DFT results

compound & symmetry & functional & remark & highest-frequency Γ mode without LO–TO splitting [1/cm] \\
\hline
cubic Al4Sb3As & P-43m & r2SCAN+rVV10 & without LO-TO splitting & 360 \\
tetragonal Al8Fe4Y & I4/mmm & r2SCAN meta-GGA & without LO-TO splitting & 387 \\
orthorhombic KCaBr3 (potassium calcium bromide) & Pnma & r2SCAN+rVV10 & without LO-TO splitting & 223 \\
monoclinic SrMgF4 (strontium magnesium tetrafluoride) & P21/c & r2SCAN meta-GGA & has imaginary modes; without LO-TO splitting & 510 \\